First-principles data

* rhombohedral In₂Ga₃AsSb₄ (R3m): GGA-PBEsol shear modulus (Hill average) 26.21 GPa, Young's modulus (Hill average) 66.89 GPa, elastic constant C11 87.95 GPa, elastic constant C12 32.44 GPa, elastic constant C13 27.56 GPa, elastic constant C33 96.87 GPa
* rhombohedral Cu₂SnCl₆ (R-3): r2SCAN+D3(BJ) (remark: doubtful) hole mass (harmonic mean over directions) 4.191 m_e
* Sr2SiO4 (I4/mmm): r²SCAN mean electron effective mass 0.54 electron masses
* tetragonal Sr₂Pd₄GeBi₃ (P-4m2), neutral Va_Sr, 30-atom supercell: GGA-PBEsol density of states within about 0.4 eV of the Fermi level 0.519 states/eV per atom
* tetragonal Ti₈Ag₄Al₁₉Fe (I4/mmm): HSE density of states within about 0.4 eV of the Fermi level 0.317 states/eV per atom, spin polarisation near the Fermi level 2.60 %, largest spin moment on one atom 2.931 μB
* YScCu2Ga2 (P-3m1): r²SCAN formation energy -0.6 eV per atom
* HfB2 (P-3m1), Mg substituting for Hf, 1 in 18: r²SCAN lattice constant a 3.132 Å, lattice constant c 3.483 Å, mean distance from the doped site to its 12 nearest neighbours 2.500 Å, change in volume per atom -0.141 %
* monoclinic CdHg₂Te₃ (Pm), Ga_Hg (site 3 of 4), 1 out of 8: r2SCAN+D4 substitution energy 0.2 eV
* copper(III) fluoride (CuF₃), neutral Va_Cu in a sheet, 32-atom supercell: rMS-RPBEl calculated widest gap near the Fermi level 0.960 eV, calculated gap between filled and empty levels 0.960 eV
* Cs2ThBr5I (I4mm), neutral I interstitial, 36-atom cell, from the pure elements: r2SCAN+D3(BJ)-ATM (remark: doubtful: it includes the strain energy of another functional's geometry) formation energy 0.8 eV
* tetragonal Ti₅S₄ (I4/m): PET-OMat-S (machine-learned potential) lowest optical phonon at the zone centre (negative if imaginary) 130.7 cm⁻¹
* Ti2Sn (P63/mmc): r²SCAN (remark: doubtful) density of states within about 0.2 eV of the Fermi level 0.438 states/eV per atom
* trigonal SnPt₄Se₁₀ (P-3m1), neutral Va_Se (site 4 of 5), relative to the pure elements, supercell of 45 atoms: HSE06+D3(BJ) (remark: doubtful: it includes the strain energy of another functional's geometry) formation energy 2.7 eV
* YFe6Ga6 (Immm), neutral Fe-on-Ga antisite (site 2 of 3), 26-atom cell: r²SCAN density of states within about 0.4 eV of the Fermi level 0.533 states/eV per atom, spin polarisation near the Fermi level -13.29 %, net spin moment of the cell 29.18 μB, largest spin moment on one atom 3.118 μB
* monoclinic Mg₂CdO₃ (Cc), (010) surface plane, 5.0 Å thick film: HISS calculated smallest direct gap 4.136 eV
* rhombohedral Au₃Zn (R-3m): PET-MAD-S 1.6 (machine-learned potential) bulk modulus 111 GPa